Simulation summary

| Compound | Space group | System | Method | Remark | Result |
|---|---|---|---|---|---|
| CaInCl3 | Cmcm | neutral H interstitial, 30-atom cell | r2SCAN | - | theoretical max. energy gap near EF 1.635 eV; theoretical E_LUMO − E_HOMO 0.755 eV |
| ZnGaAlO4 | Imma | - | GW (G₀W₀@HSE06) | - | theoretical Eg 6.0 eV |
| BaPdP | P213 | neutral Ba-site vacancy (VBa), calculated in a cell of 24 atoms | r2SCAN+SOC | - | near-Fermi-level density of states (DOS, window half-width ≈ 0.4 eV) 0.423 states/eV per atom |
| Ga2Ge2O7 | C2/c | - | WC | doubtful: it includes the strain energy of another functional's geometry | heat of formation -1.7 eV atom⁻¹ |
| InAlPSb | P2221 | - | evGW0@r2SCAN | doubtful: differences from other cells or methods may come from unequal k-meshes, smearings or other settings | theoretical max. energy gap near EF 0.885 eV; theoretical E_LUMO − E_HOMO 0.885 eV |
| CeCoGeH | - | (100) film, about 10 Å thick, with Y for the outermost Ce | PBEsol | - | work function 3.7 eV |
| LiNbO3-type ZnGeO3 | R3c | Fe substituting for Zn, 1 in 8 | r2SCAN | doubtful: the run may have ended in a false, metastable or unconverged electronic or spin state | M_tot per cell 4.074 μ_B |
| Zr3O2 | R-3c | (10-11) surface, 13.8 Å film | HSE06 | - | near-Fermi-level density of states (DOS, window half-width ≈ 0.2 eV) 0.337 states/eV per atom |
| BaLu2O4 | I41/amd | P at the O position (PO), site fraction 1/16 | HSE06 | - | theoretical max. energy gap near EF 1.718 eV; theoretical E_LUMO − E_HOMO 1.335 eV; M_tot per cell 1 μ_B |
| NbMoW4CN5 | Pm | - | r2SCAN | - | density ρ 13.51 g/cm^3; mean NN distance 2.172 angstrom; unit-cell edge length a 5.005 angstrom; b-axis lattice constant 2.885 angstrom; cell length c 8.568 angstrom; conventional unit cell angle β 90.06 ° |
| CrMn3S6 | R-3 | neutral Mn-site vacancy (VMn) (site 2 of 2), calculated in a cell of 30 atoms | PBEsol | - | avg. 1NN radial relaxation around the defect (+ outward, − inward) -0.025 angstrom; maximum change in position of a host atom 0.162 angstrom |
| NiAg2Cu4 | R3m | (11-20) surface plane, 4.0 Å thick layer | HSEsol | - | theoretical Eg 0.0 eV |
| YSc6N7 | Immm | As substituting for N (site 4 of 4), 1 in 14 | r2SCAN+D3(BJ) | - | theoretical E_LUMO − E_HOMO 0.000 eV |
| BaN3Cl | P21/m | - | r2SCAN | - | cell volume per atom 19 Å3/atom |
| HfZrNbN2 | R3m | B at the N position (BN) (next to 3 Hf and 3 Zr), dopant: B, 25% | HSE06 | - | near-Fermi-level density of states (DOS, window half-width ≈ 0.4 eV) 0.336 states/eV per atom |
| LaNi6Cu6 | C2/m | Co at the Ni position (CoNi) (12-fold site), site fraction 1/12 | r2SCAN | - | near-Fermi-level density of states (DOS, window half-width ≈ 0.4 eV) 0.746 states/eV per atom; spin polarization near the Fermi level -15.53 %; maximum spin magnetic moment on a single atom 1.845 μ_B |